First-principles data

[r²SCAN] orthorhombic Mg₅O₃ (Immm, #71): V/N = 12.3 A^3/atom
[r²SCAN] monoclinic BaHgGe₂O₆ (P2₁/c, #14): V/N = 17.3 A^3/atom
[r²SCAN] rhombohedral ZnAl₃O₅ (R-3m, #166): V/N = 10.0 A^3/atom
[r2SCAN+rVV10] V3PdSb3 (P3112): computed bandgap energy = 0.00 eV
[r²SCAN] monoclinic La₂WO₅ (P2/m, #10): computed bandgap energy = 0.90 eV
[r²SCAN] orthorhombic Li₂NbV₄Mo₇N₁₆ (Amm2, #38): E_f = -0.88 eV atom⁻¹
[r2SCAN+rVV10] monoclinic ZnAl₂GeSe₆ (P2, #3): net magnetic moment μ = 0.00 μB per atom
[r2SCAN+rVV10] BaHgSnTe4 (Ama2), (311) surface: surface energy = 0.39 J/m²
[r²SCAN] hexagonal Ni₂P (P-62m, #189): weight gain in the first step of sulfur uptake = 21.6 %
[r2SCAN+U+rVV10] monoclinic GeW₂O₇ (C2, #5): E_f = -1.96 eV atom⁻¹
[PBEsol+DMFT at 600 K with U = 7 eV and a fixed double counting, paramagnetic] tetragonal Co₈NiPd (P4/m, #83), u: 7.0, double counting: fixed, bands: pbesol, kelvin: 600: PM-state E_gap (DMFT) = 0.0 eV, ratio of the DMFT effective mass to the band mass = 4.09, γ per formula unit (DMFT) = 431.3 mJ/(mol K²), largest dynamically screened local magnetic moment along a single axis in the paramagnetic phase (DMFT) = 1.31 Bohr magnetons, highest DMFT-calculated instantaneous local moment along the quantization axis = 1.78 Bohr magnetons
[r²SCAN] orthorhombic SrZr₂NbN₅ (Pbca, #61): theoretical density = 6.05 g/cm³, formation energy ΔEcp relative to the most competing phases = -38 meV per atom, energy of cohesion = 6.41 eV atom⁻¹
[vdW-DF-cx] monoclinic BaSbSe₂S (P2₁/c, #14): V/N = 27.6 A^3/atom
[r²SCAN] cubic V₂CrFe₃Si₂ (Pn-3m, #224): maximum local magnetic moment = 1.58 Bohr magnetons, saturation magnetization = 0.10 T, absolute spin polarisation at the Fermi level = 64 %, FM stabilisation energy against the most favourable competing order = -9 meV per magnetic atom
[r2SCAN+rVV10] tetragonal Ag₂PbCdTe₄ (I-4, #82): theoretical density = 6.36 g/cm³, formation energy ΔEcp relative to the most competing phases = 111 meV per atom, energy of cohesion = 2.77 eV atom⁻¹, density of states at the Fermi level = 0.12 per eV per atom
[r2SCAN+rVV10] arsenopyrite-type RuSbS: computed bandgap energy = 1.07 eV
[r2SCAN+rVV10] orthorhombic BiPtAlSe₄ (Cmc2₁, #36): V/N = 24.9 A^3/atom
[r²SCAN] Zr7CN8 (C2/m): theoretical density = 5.83 g/cm³, formation energy ΔEcp relative to the most competing phases = 83 meV per atom, energy of cohesion = 7.05 eV atom⁻¹
[r2SCAN+U] triclinic Ni₃TiO₅ (P-1, #2): theoretical density = 5.70 g/cm³, formation energy ΔEcp relative to the most competing phases = 65 meV per atom
[HSE06 with spin-orbit coupling] Ba2ZnSb2 (Ibam): HSE06 direct–fundamental gap difference including SOC = 0.22 eV, HSE06 band gap reduction due to spin-orbit coupling = 0.23 eV
[r2SCAN+rVV10] trigonal Ni₂Co₃V₃B₉N₉Cl₁₆ (P3m1, #156): modulus of elasticity in shear = 28.1 GPa, tensile modulus = 71.8 GPa
[r2SCAN+rVV10] triclinic MgSc₂SiSe₆ (P-1, #2): net magnetic moment μ = 0.00 μB per atom
[r2SCAN+rVV10] orthorhombic Na₂CdGeS₄ (Pmn2₁, #31): net magnetic moment μ = 0.00 μB per atom
[r²SCAN] triclinic BaGeO₂ (P-1, #2): V/N = 18.5 A^3/atom